DFT results

HfNb2N (P4/nmm, No. 129) by HSE06 -> near-Fermi-level density of states (DOS, window half-width ≈ 0.2 eV) 0.586 states/eV per atom
Zn3STe2 (Imm2) by TASK -> hole effective mass mh* harmonically averaged over directions 0.313 m0
Zr7In (Fm-3m, No. 225) by MS2 (remark: doubtful: it includes the strain energy of another functional's geometry) -> ΔEf -0.08 eV/atom
IrBiS (P213) by B1WC -> calculated direct band gap 1.905 eV